First-principles data

pristine Mo(110), surface Mo atom (bonded to 10 Mo, and to F of the adsorbate; level with the adsorbate-free surface's top heavy atom; one of 2 alike) beside intact adsorbed CF3, 0.89 nm⁻² coverage / RPBE ΔSCF on r²SCAN+rVV10 geometries (remark: its lab check passed, but had no case like this) / binding energy of the Mo 3d5/2 photoemission line (zero at the Fermi level, calibrated using one measured line): 227.78 eV / molybdenum 3d5/2 core-electron binding energy shift (ΔCEBE) from the same level in the substrate: -0.11 eV